Sr8RhPdAu2 [P2/m]
functional: DFT (r2SCAN)
calculated band gap Eg: 0.0 eV